Simulation summary

Compound, Symmetry, Case, Method, Remark, Result
PdCoO2 delafossite, -, +1% strain applied along the [0001] axis, LAK, -, density of states within about 0.2 eV of the Fermi level 0.129 states/eV per atom
CaSn2, P-3m1, "uniaxial ε_[11-20] = +4.5%, ε⊥ = 0", optPBE-vdW, without LO-TO splitting, highest zone-center phonon 147 cm-1
V5Ni, P2/m, "(001) biaxial strain, ε = +1.5%", r2SCAN, -, volume 12.9 Å³/atom
LuCd, R-3m, -, PBEsol, -, volume 23.6 Å³/atom
Cu3O, P-31m, external pressure of 6 GPa, r2SCAN-L, -, density of states within about 0.2 eV of the Fermi level 0.221 states/eV per atom
LaPt2Sn, R-3m, -, r2SCAN, -, density 11.83 g/cm³; mean distance to the nearest neighbour 2.830 Å; lattice constant a 4.567 Å; lattice constant c 15.10 Å; mean distance from the Sn site to its 6 nearest neighbours 2.717 Å
ZnN, F-43m, -, r2SCAN, -, formation energy 0.53 eV/atom
CsZnP, P63/mmc, -, PBEsol, -, electron effective mass 0.32 m_e
Heusler ScCu2Ga, Fm-3m, -, r2SCAN, -, resistivity at 300 K 17.3 μΩ cm
ZrPdLi, Fmm2, -, HSE06, -, density of states within about 0.4 eV of the Fermi level 0.465 states/eV per atom
ZrCu2Ni2Ga, Imm2, +1% biaxial strain in the (001) plane, r2SCAN, -, lowest optical phonon at the zone centre (negative if imaginary) 69.07 cm⁻¹
Li6S2Se, I4/mmm, -, PBEsol, -, volume 15.9 Å³/atom